sodium scandium oxide NaScO2 (space group I41/amd, No. 141); PBEsol; static relative permittivity 41.5
Sr2Mn7F18 (space group P-1); PBE+U; average volume per atom 14.4 A^3/atom